Computed values

Eu₂BN₂I in No. 12 / r²SCAN / crystal density: 5.48 g/cm3 / ΔE vs. competing phases: 12 meV/atom / atomization energy per atom: 5.02 eV atom⁻¹; vs experiment: Eu2BN2I (monoclinic): density = 5.57 g/cm³ (X-ray density from lattice parameters)
EuBe₂Ge₂ in No. 129 / r²SCAN / crystal density: 6.44 g/cm3 / atomization energy per atom: 3.88 eV atom⁻¹ / DOS at the Fermi level: 0.29 per eV per atom
Na₂Mo₃O₉ in No. 123 / r²SCAN / crystal density: 4.67 g/cm3 / ΔE vs. competing phases: 19 meV/atom / atomization energy per atom: 5.35 eV atom⁻¹ / DOS at the Fermi level: 0.15 per eV per atom
V₂MoO₈ in No. 11 / r2SCAN+rVV10 / crystal density: 3.81 g/cm3 / ΔE vs. competing phases: 27 meV/atom / atomization energy per atom: 5.84 eV atom⁻¹
GdCoNi3B in P6/mmm / r²SCAN / crystal density: 8.96 g/cm3 / ΔE vs. competing phases: 43 meV/atom / atomization energy per atom: 5.16 eV atom⁻¹ / DOS at the Fermi level: 0.64 per eV per atom
CeCo₂Ni₃ in No. 65 / r²SCAN / crystal density: 8.84 g/cm3 / ΔE vs. competing phases: 31 meV/atom / atomization energy per atom: 4.75 eV atom⁻¹ / DOS at the Fermi level: 1.07 per eV per atom
Mn₆PtGa in No. 123 / r²SCAN / crystal density: 8.57 g/cm3 / atomization energy per atom: 3.76 eV atom⁻¹ / DOS at the Fermi level: 0.61 per eV per atom
EuAuIn in Pnma / GGA-PBE / crystal density: 10.02 g/cm3 / ΔE vs. competing phases: 9 meV/atom / atomization energy per atom: 3.13 eV atom⁻¹ / DOS at the Fermi level: 0.76 per eV per atom
AgInS2 in P42/m / GGA-PBE / crystal density: 3.23 g/cm3 / ΔE vs. competing phases: 70 meV/atom / atomization energy per atom: 3.11 eV atom⁻¹; vs experiment: AgInS2 (chalcopyrite, I-42d): density = 4.97 g/cm³
Na₂Pt₂In in No. 15 / r²SCAN / crystal density: 8.26 g/cm3 / atomization energy per atom: 3.57 eV atom⁻¹ / DOS at the Fermi level: 0.34 per eV per atom
Cr₂ClF₅ in No. 109 / r2SCAN+U / crystal density: 2.73 g/cm3 / ΔE vs. competing phases: 46 meV/atom
dichlorine trioxide in No. 19 / r2SCAN+D4 / crystal density: 2.24 g/cm3 / ΔE vs. competing phases: 227 meV/atom
Li₃Mn₂NiAs₃ in No. 129 / r²SCAN / crystal density: 4.63 g/cm3 / ΔE vs. competing phases: 20 meV/atom / atomization energy per atom: 3.36 eV atom⁻¹ / DOS at the Fermi level: 0.21 per eV per atom
Nd₄O₅Te in No. 82 / GGA-PBE / crystal density: 6.81 g/cm3 / ΔE vs. competing phases: 77 meV/atom
Pd₃BrCl₅ in No. 2 / r2SCAN+rVV10 / crystal density: 4.57 g/cm3 / ΔE vs. competing phases: 29 meV/atom / atomization energy per atom: 3.01 eV atom⁻¹
K2ZnSnSe4 in I-42m / r2SCAN+rVV10 / crystal density: 4.50 g/cm3 / ΔE vs. competing phases: -13 meV/atom / atomization energy per atom: 3.23 eV atom⁻¹
Cs₄P₂O₇ in No. 8 / r²SCAN / crystal density: 4.41 g/cm3 / ΔE vs. competing phases: 41 meV/atom / atomization energy per atom: 4.62 eV atom⁻¹
TiNiSi-type MnCoSi / r2SCAN+rVV10 / crystal density: 6.61 g/cm3 / ΔE vs. competing phases: -4 meV/atom / atomization energy per atom: 4.90 eV atom⁻¹ / DOS at the Fermi level: 0.23 per eV per atom
BiBrCl₂ in No. 62 / r2SCAN+D4 / crystal density: 5.21 g/cm3 / ΔE vs. competing phases: 21 meV/atom
SrGeO₄H₂ in No. 122 / r²SCAN / crystal density: 4.16 g/cm3 / ΔE vs. competing phases: 7 meV/atom / atomization energy per atom: 4.68 eV atom⁻¹
SrIn₂Te₂Br₂ in No. 156 / r2SCAN+rVV10 / crystal density: 4.81 g/cm3 / ΔE vs. competing phases: 36 meV/atom / atomization energy per atom: 3.43 eV atom⁻¹
vanadyl phosphate in No. 85 / r²SCAN / crystal density: 3.37 g/cm3 / ΔE vs. competing phases: -76 meV/atom / atomization energy per atom: 5.61 eV atom⁻¹
ReCoBe₄ in No. 216 / GGA-PBE / crystal density: 8.49 g/cm3 / ΔE vs. competing phases: 128 meV/atom / atomization energy per atom: 4.82 eV atom⁻¹ / DOS at the Fermi level: 0.61 per eV per atom
indium fluoride in No. 227 / GGA-PBE / crystal density: 3.20 g/cm3 / ΔE vs. competing phases: 9 meV/atom / atomization energy per atom: 3.93 eV atom⁻¹; vs experiment: InF3 (R-3c): cohesive energy = 4.31 eV per atom (heats of formation); InF3 (hexagonal, R-3c): density = 4.39 g/cm³ (298 K)
MnO(OH) in Cm / LDA / crystal density: 4.29 g/cm3; vs experiment: MnO(OH) (manganite, P21/c): density = 4.3 g/cm³ (specific gravity)
CaNiRh₂B₂ in No. 65 / r²SCAN / crystal density: 7.35 g/cm3 / ΔE vs. competing phases: 27 meV/atom / atomization energy per atom: 5.57 eV atom⁻¹ / DOS at the Fermi level: 0.31 per eV per atom
FeGaAl in I4mm / r²SCAN / crystal density: 6.53 g/cm3 / ΔE vs. competing phases: 65 meV/atom / atomization energy per atom: 3.82 eV atom⁻¹ / DOS at the Fermi level: 0.03 per eV per atom
RbScO₂ in No. 166 / r²SCAN / crystal density: 4.60 g/cm3 / ΔE vs. competing phases: -39 meV/atom / atomization energy per atom: 5.55 eV atom⁻¹
Te₂O₂F₄ in No. 14 / r2SCAN+rVV10 / crystal density: 5.15 g/cm3 / ΔE vs. competing phases: 35 meV/atom / atomization energy per atom: 3.61 eV atom⁻¹
DyMgPd₂ in No. 225 / r²SCAN / crystal density: 8.83 g/cm3 / ΔE vs. competing phases: 29 meV/atom / DOS at the Fermi level: 0.48 per eV per atom
tetragonal calcium tungstate / r²SCAN / crystal density: 6.14 g/cm3 / ΔE vs. competing phases: -135 meV/atom / atomization energy per atom: 6.44 eV atom⁻¹; vs experiment: density = 6.06 g/cm³ (phosphor)
CsPbSn in No. 82 / r²SCAN / crystal density: 5.27 g/cm3 / ΔE vs. competing phases: 37 meV/atom / atomization energy per atom: 2.55 eV atom⁻¹